Computed values

[optB88-vdW//rev-vdW-DF2] SiHI2* → SiHI* + I* step on the Si-terminated PtSi(011) slab (axes b < a < c) (remark: not checked against measurements): ΔE_rxn (species adsorbed separately) = -0.38 eV
[rev-vdW-DF2//r2SCAN+rVV10] clean C54-TiSi2(001), reaction HfCl4 → HfCl3* + Cl* at a full inhibitor layer of 3-hexyne (bound by hexyne → C6H9* + H*; 2.6 per nm²), less one molecule per cell,, 1.57 nm² cell (remark: not checked against measurements; the slab has a lower form): E(adsorbed products) − E(separated reactants) = -2.60 eV
[rev-vdW-DF2] CCHCHCO + O → CCCHCO + OH reaction with all species adsorbed on Mo(110) (remark: not checked against measurements): ΔE_rxn (species adsorbed separately) = 1.18 eV
[rev-vdW-DF2] surface reaction CH3CHNCH3_ads → CH3CNCH3_ads + H_ads on NiAl(110), Al/Ni termination (remark: not checked against measurements): ΔE_rxn (species adsorbed separately) = -0.14 eV
[r2SCAN+rVV10] OH-terminated amorphous SiO2 (4.1 OH nm⁻²), reaction O-H* + Ru(EtCp)(NC4H4) → O-Ru(EtCp)* + pyrrole (Ru(EtCp)(NC4H4) = (ethylcyclopentadienyl)(pyrrolyl)ruthenium) at a full inhibitor layer of acetic acid (bound by AcOH + OH* → C2H3O2* + H2O; 3.4 per nm²), 1.45 nm² cell (remark: not checked against measurements; one patch of a glass that a learned potential made; the slab has a lower form): E(adsorbed products) − E(separated reactants) = 0.54 eV
[rev-vdW-DF2] the reaction Ti(N(CH3)2)2Cl2* → Ti(CH3NCH2)(N(CH3)2)Cl2* + H* on Al-terminated γ-TiAl(110) (remark: this method puts whole depositions too far uphill): ΔE_rxn (species adsorbed separately) = 0.00 eV
[r2SCAN+rVV10] bare Ru(0001) facet, reaction RuCp2 → Ru(C5H5)* + C5H5* (dissociative adsorption), 1.01 nm² cell (remark: not checked against measurements): reaction energy ΔE, separated reactants → product = -3.38 eV, ΔE_rxn from the separated reactants to the product, at the most favourable site found = -3.62 eV
[ωB97M-V//r2SCAN+rVV10 with a CCSD(T) cluster correction] amorphous Si3N4 with 4.3 NH2 and 4.3 NH per nm², reaction N-H* + SiHCl3 → N-SiHCl2* + HCl, 1.16 nm² cell (remark: not checked against measurements; its edge-sharing tetrahedra may be unusually reactive; one patch of a glass that a learned potential made; the adsorbed by-product has given its proton to another atom; the slab has a lower form): E(adsorbed products) − E(separated reactants) = -0.92 eV, E_des of the gaseous product = 0.69 eV
[rev-vdW-DF2] Langmuir–Hinshelwood step CuCl(ad) + Al(N(CH3)2)3(ad) → Cu(ad) + Al(N(CH3)2)3Cl(ad) on Al-terminated θ-CuAl2(001) (remark: this method puts whole depositions too far uphill; the surface itself rearranges): ΔE_rxn (species adsorbed separately) = -0.33 eV
[r2SCAN+rVV10] OH-terminated amorphous HfO2 (6.7 OH nm⁻²), reaction Ru(tmm)(CO)3 → Ru(tmm)(CO)2* + CO (Ru(tmm)(CO)3 = tricarbonyl(trimethylenemethane)ruthenium) at a full inhibitor layer of bis(dimethylamino)dimethylsilane (bound by SiMe2(NMe2)2 + H* → SiC4H12N* + C2H7N; 1.7 per nm²), less one molecule per cell,, 1.19 nm² cell (remark: not checked against measurements; one patch of a glass that a learned potential made): E(adsorbed products) − E(separated reactants) = -0.08 eV, reaction energy from the separated reactants to the separated products = 0.44 eV
[optB88-vdW//r2SCAN+rVV10] bare Cu(111), reaction Ru(tmm)(CO)3 → Ru(tmm)(CO)2* + CO* (Ru(tmm)(CO)3 = tricarbonyl(trimethylenemethane)ruthenium) at a full inhibitor layer of butylphosphonic acid (bound by BuPO3H2 → PC4H10O3* + ½ H2; 5.4 per nm²), 1.48 nm² cell (remark: not checked against measurements; a product has no bond to the surface, and might desorb; a surface atom is drawn up, over an unknown barrier; the inhibitors move aside, over an unknown barrier): E(adsorbed products) − E(separated reactants) = 1.95 eV
[RPBE//rev-vdW-DF2] reaction Ir(Me-amd)* + H* → Ir* + HMe-amd* on Al/Ir-terminated IrAl(110), HMe-amd: N,N'-dimethylacetamidine, Me-amd: N,N'-dimethylacetamidinate (remark: this method puts whole depositions too far uphill): ΔE_rxn (species adsorbed separately) = 1.28 eV
[optB88-vdW//rev-vdW-DF2] the reaction SiCl2I* → SiCl2* + I* on Si-terminated CoSi2(111) (remark: not checked against measurements): ΔE_rxn (species adsorbed separately) = -0.30 eV
[rev-vdW-DF2] the reaction SiH2I2* → SiH2I* + I* on Ni-terminated δ-Ni2Si(100) (axes b < a < c) (remark: not checked against measurements; an adsorbate has partly split; a pose with a barely broken bond is lower): ΔE_rxn (species adsorbed separately) = -1.00 eV
[RPBE//rev-vdW-DF2] CH2C(O)CHCHCHCH + O → CHCHCHCHC(CH)O + OH reaction with all species adsorbed on Ir(211) (remark: not checked against measurements): ΔE_rxn (species adsorbed separately) = 0.14 eV
[optB88-vdW//rev-vdW-DF2] H-transfer step from adsorbed BHCl2 to the Ni(111) surface, BHCl2* → BCl2* + H* (remark: not checked against measurements): ΔE_rxn (species adsorbed separately) = -0.13 eV